Calculated properties

| crystal | space group | method | result |
|---|---|---|---|
| NiP2O7 | P21 | HSE | theoretical Eg^dir 2.06 eV; theoretical E_gap with SO coupling 2.02 eV |
| V2O3F | Amm2 | r2SCAN+U | effective density of states at the valence band edge at room temperature 4.7e+19 per cm³; energy offset ΔE to the next same-spin valence band 0.24 eV; depth of the opposite-spin valence-band top below the VBM 1.78 eV |
| Ca3Mg2In9 | Immm | r²SCAN | bulk modulus B 44 GPa |
| Ca2MgRh4Ge3 | P-4m2 | r²SCAN | shear modulus 40.4 GPa; tensile modulus 109 GPa; Poisson's ratio 0.35; ρ 6.77 g/cm^3; modulus of hydrostatic compression 118 GPa; universal anisotropy index A^U 0.32 |
| SrCaSn(PO4)2 | P21/m | r²SCAN | mean atomic volume 14 Å³/atom |
| ScPtGe | P-62m | r²SCAN | ⟨q_Bader⟩(Sc) 1.67 e; ⟨q_Bader⟩(Pt) -1.61 e; ⟨q_Bader⟩(Ge) -0.06 e |
| Sc4NBrCl4 | C2/m | r²SCAN | ε′(633 nm) 5.3; imaginary part of the dielectric function at 633 nm 7.7 |
| Y2ScSbO7 | Imma | r2SCAN shifted to the HSE06 gap | n(0) 1.94; electronic dielectric constant 3.77; refractive index at a wavelength of 589 nm 1.97; long-wavelength birefringence 0.016; Δn at 589 nm 0.018; constringence 44 |
| TiFe5Al4 | P4/mmm | r²SCAN | Fermi-level DOS projected onto Ti 3d orbitals (per eV per Ti atom) 0.13; Fermi-level DOS projected onto Fe 3d orbitals (per eV per Fe atom) 0.77; Fermi-level DOS projected onto Al 3p orbitals (per eV per Al atom) 0.12 |
| Fe3Ni12Ru | P4/mmm | r²SCAN | magnetic moment per atom 1.3 μB per atom |
| Cd2ZrF8·6H2O | C2/c | r2SCAN+rVV10 | B/G ratio 2.88; compressional wave velocity 4.58 km s⁻¹; transverse wave speed cT 2.23 km s⁻¹; average sound velocity 2.51 km s⁻¹; Debye temp. 354 K; theoretical minimum κL 1.1 W/m-K |
| NiPd14Ag | Amm2 | r²SCAN | ⟨q_Bader⟩(Ni) 0.43 e; ⟨q_Bader⟩(Pd) -0.04 e; ⟨q_Bader⟩(Ag) 0.11 e |
| Sr3Pd3Au | C2/m | r²SCAN | mean atomic volume 26 Å³/atom |
| LaZrSn | P4/nmm | r²SCAN | on-site magnetic moment m_La -0.19 Bohr magnetons; on-site magnetic moment m_Zr 0.60 Bohr magnetons |
| C12H12Dy2N2O16 | P-1 | r2SCAN+rVV10 | stiffness coefficient c45 -4.5 GPa; stiffness coefficient c46 -17.6 GPa; stiffness coefficient c56 -2.1 GPa |
| ZrInGa2 | P4/mmm | r²SCAN | DOS(EF) 0.40 per eV per atom |
| Ba3Th2PuN6 | C2/m | r²SCAN | magnetic moment per atom 0.3 μB per atom |
| MgVNi14 | P4/mmm | r²SCAN | mean atomic volume 11 Å³/atom |
| MgNiAl | Imma | r²SCAN | Fermi-level DOS projected onto Ni 3d orbitals (per eV per Ni atom) 0.39; Fermi-level DOS projected onto Al 3p orbitals (per eV per Al atom) 0.37 |
| Y4Ga3Si | Pmm2 | r²SCAN | ΔHf -0.8 eV atom⁻¹ |
| LaAg3Al2 | Cmcm | r²SCAN | color coordinate L* 78; a* 2; b* (CIELAB color) 3; C* value in CIELAB color space 4 |
| Pd7Bi2 | P42/mnm | r²SCAN | bare Drude plasma energy 3.53 eV; lowest unscreened intraband plasma energy over electric-field directions 3.47 eV; −ε1/ε2 at 633 nm 0.36; solar energy absorption of an opaque layer 36 %; visible light transmittance of a 10 nm film 23 %; width of the photon-energy range with hyperbolic dispersion 0.00 eV |
| Cs2NaAlH6 | Fm-3m | r²SCAN | r2SCAN band gap without spin-orbit coupling 2.74 eV |
| ordered BaI1.5Br0.5 | C2/m | r2SCAN+rVV10 | electron band mass 1.30 m_e |